First-principles data

* Si hopping along Si²⁺-O-Si³⁺ at a Si(110)/SiO2 interface, model D (across 12: Si-O-Si 134°) at -0.1% strain: DFT-HSE06 defect formation energy E_form, taking the atom in crystalline silicon as the reference 3.56 eV, ΔE of the hop 0.422 eV, Em 1.30 eV
* P hopping along Si³⁺-O-Si⁴⁺ at a thick Si(001)/SiO2 interface, model D (across 21: Si-O-Si 148°) at +0.5% strain: PET-MAD (a learned potential) defect formation energy E_form, taking the atom in crystalline silicon as the reference 3.64 eV, ΔE of the hop 0.267 eV